First-principles data

Q: What does Boltzmann equation in the hybrid HSE06 give for CaFeN (P4/mmm) (temperature: 300)?
A: The average phonon broadening relative to mode frequency at room temperature from the BTE with the HSE06 hybrid functional is 0.76 % and the relative weight of the Wigner coherence term in κ_lat at room temperature (BTE with the HSE06 hybrid functional) is 0.47 %.

Q: What does Boltzmann equation in the hybrid HSE06 give for rock-salt NiO (temperature: 300)?
A: The average phonon broadening relative to mode frequency at room temperature from the BTE with the HSE06 hybrid functional is 1.50 % and the relative weight of the Wigner coherence term in κ_lat at room temperature (BTE with the HSE06 hybrid functional) is 0.00 %.

Q: What does Boltzmann equation in the hybrid HSE06 give for NiCr2O7 (P21) (temperature: 300)?
A: The average phonon broadening relative to mode frequency at room temperature from the BTE with the HSE06 hybrid functional is 4.14 % and the relative weight of the Wigner coherence term in κ_lat at room temperature (BTE with the HSE06 hybrid functional) is 24.59 %.

Task: estimate the Boltzmann equation in the hybrid HSE06 result for LaMoO3 (Pnma) (temperature: 300).
Answer: average phonon broadening relative to mode frequency at room temperature from the BTE with the HSE06 hybrid functional 2.30 % and relative weight of the Wigner coherence term in κ_lat at room temperature (BTE with the HSE06 hybrid functional) 7.00 %

Q: What does Boltzmann equation in the hybrid HSE06 give for orthorhombic CrVO4 (Cmcm) (temperature: 300)?
A: The average phonon broadening relative to mode frequency at room temperature from the BTE with the HSE06 hybrid functional is 0.66 % and the relative weight of the Wigner coherence term in κ_lat at room temperature (BTE with the HSE06 hybrid functional) is 0.88 %.

Q: What does Boltzmann equation in the hybrid HSE06 give for Cu5ZnPt2O8 (Immm) (temperature: 300)?
A: The average phonon broadening relative to mode frequency at room temperature from the BTE with the HSE06 hybrid functional is 1.11 % and the relative weight of the Wigner coherence term in κ_lat at room temperature (BTE with the HSE06 hybrid functional) is 1.43 %.

Task: estimate the Boltzmann equation in the hybrid HSE06 result for MnGe3O8 (Cmmm) (temperature: 300).
Answer: average phonon broadening relative to mode frequency at room temperature from the BTE with the HSE06 hybrid functional 0.83 % and relative weight of the Wigner coherence term in κ_lat at room temperature (BTE with the HSE06 hybrid functional) 1.28 %

Q: What does Boltzmann equation in the hybrid HSE06 give for Ba4GaAl5MoO16 (I-4m2) (temperature: 300)?
A: The average phonon broadening relative to mode frequency at room temperature from the BTE with the HSE06 hybrid functional is 16.85 %.

Task: estimate the Boltzmann equation in the hybrid HSE06 result for Cu2Si2O5 (I4/mmm) (temperature: 300) (remark: relaxed again to a c axis 42% longer than its try's).
Answer: average phonon broadening relative to mode frequency at room temperature from the BTE with the HSE06 hybrid functional 20.81 %

Task: estimate the Boltzmann equation in the hybrid HSE06+D3 result for Nb2SiTe4 (P-1) (temperature: 300) (remark: relaxed again to a volume 10% smaller than its try's).
Answer: average phonon broadening relative to mode frequency at room temperature from the BTE with the HSE06 hybrid functional 0.69 % and relative weight of the Wigner coherence term in κ_lat at room temperature (BTE with the HSE06 hybrid functional) 0.68 %

Q: What does Boltzmann equation in the hybrid HSE06 give for PdF2-type CoF2 (temperature: 300)?
A: The average phonon broadening relative to mode frequency at room temperature from the BTE with the HSE06 hybrid functional is 3.14 % and the relative weight of the Wigner coherence term in κ_lat at room temperature (BTE with the HSE06 hybrid functional) is 10.41 %.

Task: estimate the Boltzmann equation in the hybrid HSE06 result for BaAg2Te2 (Pnma) (temperature: 300).
Answer: average phonon broadening relative to mode frequency at room temperature from the BTE with the HSE06 hybrid functional 10.74 %

Task: estimate the Boltzmann equation in the hybrid HSE06 result for GeV(BO3)2 (R-3) (temperature: 300).
Answer: average phonon broadening relative to mode frequency at room temperature from the BTE with the HSE06 hybrid functional 0.71 % and relative weight of the Wigner coherence term in κ_lat at room temperature (BTE with the HSE06 hybrid functional) 0.93 %

Q: What does Boltzmann equation in the hybrid HSE06 give for CuCdGe3As5 (P1) (temperature: 300)?
A: The average phonon broadening relative to mode frequency at room temperature from the BTE with the HSE06 hybrid functional is 1.11 % and the relative weight of the Wigner coherence term in κ_lat at room temperature (BTE with the HSE06 hybrid functional) is 1.37 %.

Q: What does Boltzmann equation in the hybrid HSE06 give for Rb2PbGe (C2) (temperature: 300)?
A: The average phonon broadening relative to mode frequency at room temperature from the BTE with the HSE06 hybrid functional is 12.29 %.

Task: estimate the Boltzmann equation in the hybrid HSE06 result for PbCoSiO4 (P63) (temperature: 300).
Answer: average phonon broadening relative to mode frequency at room temperature from the BTE with the HSE06 hybrid functional 4.65 % and relative weight of the Wigner coherence term in κ_lat at room temperature (BTE with the HSE06 hybrid functional) 40.87 %

Task: estimate the Boltzmann equation in the hybrid HSE06+D3 result for VClF2 (C2/m) (temperature: 300).
Answer: average phonon broadening relative to mode frequency at room temperature from the BTE with the HSE06 hybrid functional 2.33 % and relative weight of the Wigner coherence term in κ_lat at room temperature (BTE with the HSE06 hybrid functional) 3.59 %

Q: What does Boltzmann equation in the hybrid HSE06 give for GdYH2O2 (P-4m2) (temperature: 300)?
A: The average phonon broadening relative to mode frequency at room temperature from the BTE with the HSE06 hybrid functional is 1.47 % and the relative weight of the Wigner coherence term in κ_lat at room temperature (BTE with the HSE06 hybrid functional) is 0.51 %.

Q: What does Boltzmann equation in the hybrid HSE06 give for CoIrSb6 (C2/m) (temperature: 300, grain: 50)?
A: The average phonon broadening relative to mode frequency at room temperature from the BTE with the HSE06 hybrid functional is 0.25 % and the relative weight of the Wigner coherence term in κ_lat at room temperature (BTE with the HSE06 hybrid functional) is 0.45 %.

Q: What does Boltzmann equation in the hybrid HSE06 give for Bi2MnO4 (P21/c) (temperature: 300)?
A: The average phonon broadening relative to mode frequency at room temperature from the BTE with the HSE06 hybrid functional is 4.50 % and the relative weight of the Wigner coherence term in κ_lat at room temperature (BTE with the HSE06 hybrid functional) is 24.00 %.

Task: estimate the Boltzmann equation in the hybrid HSE06 result for PbTeO3 (P41) (temperature: 300).
Answer: average phonon broadening relative to mode frequency at room temperature from the BTE with the HSE06 hybrid functional 9.86 %

Task: estimate the Boltzmann equation in the hybrid HSE06 result for rhombohedral CuFeO2 (temperature: 300).
Answer: average phonon broadening relative to mode frequency at room temperature from the BTE with the HSE06 hybrid functional 1.90 % and relative weight of the Wigner coherence term in κ_lat at room temperature (BTE with the HSE06 hybrid functional) 0.74 %

Q: What does Boltzmann equation in the hybrid HSE06 give for alpha-MnTe (temperature: 300)?
A: The average phonon broadening relative to mode frequency at room temperature from the BTE with the HSE06 hybrid functional is 4.46 % and the relative weight of the Wigner coherence term in κ_lat at room temperature (BTE with the HSE06 hybrid functional) is 8.37 %.

Q: What does Boltzmann equation in the hybrid HSE06 give for tetragonal Cu2S (temperature: 300)?
A: The average phonon broadening relative to mode frequency at room temperature from the BTE with the HSE06 hybrid functional is 9.91 %.